## NaSbO2 (C2/c, no. 15)
r2SCAN results
average distance from the Na site to its 6 nearest neighbors: 2.586 Å